Task: estimate the r2SCAN result for Ag1 Cu2 S4 Ta1 (space group P-42m).
Answer: largest squared electromechanical coupling factor for thickness-shear vibration 0.6 %, maximum e31,f 0.11 C/m2 and highest piezoelectric harvester figure of merit 0.26 GPa